Crystal; Symmetry; System; Method; Remark; Substitution energy [eV]
In2GaAl4P7; No. 44; Cd substitutional on In (CdIn), 1 in 4; LDA; doubtful: it includes the strain energy of another functional's geometry; 1.05
Ca2GaAl2; C2/m; Sn substituting for Ga, 1 in 6; PET-MAD-S 1.6 (machine-learned potential); -; -0.02
Ge7Si3; No. 119; In substitutional on Ge (InGe) (site 3 of 4), 1 in 21; r²SCAN+rVV10; doubtful: it includes the strain energy of another functional's geometry; 0.87
D022 niobium trialuminide; -; Co substitutional on Al (CoAl) (site 2 of 2), 1 in 27; SCAN+rVV10; doubtful: it includes the strain energy of another functional's geometry; 0.99